At the rev-vdW-DF2 level, Ni(dmap)2 adsorbed on Al/Ni-terminated NiAl(110) precovered with 12.2 Al per nm² (1.64 nm² cell, dmap: 1-dimethylamino-2-propoxide) shows a shortest adsorbate-to-substrate O–Al bond distance of 1.87 angstrom, a d(C–C) in the adsorbate of 1.52 angstrom, a maximum Ni-O bond length within the adsorbate of 1.93 angstrom, a maximum C-O bond length within the adsorbate of 1.45 angstrom, a maximum Ni-N bond length within the adsorbate of 1.96 angstrom and a maximum C-N bond length within the adsorbate of 1.50 angstrom. According to r²SCAN+rVV10, SiMe3(OEt) adsorbed on amorphous Al2O3 with 7.2 OH per nm² (not dissociated, surface concentration 0.90E14 cm-2) (remark: one small patch, and a learned potential made the glass; the surface is metastable, as it has a lower form) has a shortest O(adsorbate)-Al(surface) bond length of 1.99 angstrom, a largest Si-O bond length change upon adsorption of 0.081 angstrom and a largest C-O bond length change upon adsorption of 0.044 angstrom.